Simulation summary

## Co3PdNi (R3m)
r2SCAN meta-GGA results
formation energy: 0.06 eV atom⁻¹